First-principles data

LDA gives neutral interstitial N (N$_\text{i}$) in Ga$_{3}$AlN$_{3}$P (space group Pm) (32 atoms per supercell, pure elements as reference) (remark: doubtful: it includes the strain energy of another functional's geometry) a formation energy of 1.81 eV.
r2SCAN predicts that the (110) La$_{3}$NPSb surface (space group P2$_{1}$/m) (thickness t = 11.5 Å) has a surface energy of 0.79 J/m2.
PBEsol predicts that Ag$_{3}$AuC$_{4}$N$_{4}$S$_{4}$ (space group P1) has a calculated band gap of 2.17 eV.
LMBJ gives Zn4Sn3SiP8 (space group C2) a mean electron effective mass of 0.38 m_e.